crystal	symmetry	system	theory	remark	result
CMoSiW	Pmm2	-	SevenNet-0 (machine-learned potential)	doubtful: it relaxed to a cell whose proportions differ from the given one's by over 8%	bulk modulus 242 GPa
hcp Ti	-	external pressure of 3 GPa	MEAM (force field)	without LO-TO splitting	highest zone-center phonon 269 cm⁻¹
ordered Si0.5Ge0.5	R-3m	-	DFT (PBEsol)	-	bulk modulus 81 GPa
CsO	Immm	ε_biax = -1.2% in the (001) plane	r2SCAN meta-GGA	-	theoretical smallest direct gap 2.262 eV